We ran DFT-PBE on Mn2SrBaO6 in P-6m2, no. 187 (remark: not the ground state) and found that its net magnetic moment is 0.60 μB per atom.